1. α-cristobalite SiO2(101) with 4.9 single silanols per nm², band of the bend of OH bonded to Si (3 modes per cell) at the reacting site before the step O-HfCl3* + N2H4 → O-HfCl2(NHNH2)* + HCl (earlier: HfCl4 binds at O-H and loses Cl as HCl), 1.6 nm² cell: r2SCAN+rVV10 (remark: such values missed their lab check in r2SCAN+rVV10) position of the band's lowest-lying mode in the harmonic approximation 845 cm⁻¹, maximum harmonic wavenumber among the band's modes 911 cm⁻¹, harmonic vibrational wavenumber for light polarised along the surface normal 889 cm⁻¹, harmonic vibrational wavenumber for polarisation in the surface plane 882 cm⁻¹
2. Si(100)-(2×1) surface made up of H–Si–Si–OH dimers with all OH groups on one side of the row, band of the bend of SiH bonded to three Si (4 modes per cell) at the reacting site after the step O-H* + MoO2Cl2 → O-MoO2Cl* + HCl, slab model with a cell area of 1.2 nm²: r2SCAN+rVV10 (remark: the product may have lower forms) position of the band's lowest-lying mode in the harmonic approximation 604 cm⁻¹, maximum harmonic wavenumber among the band's modes 642 cm⁻¹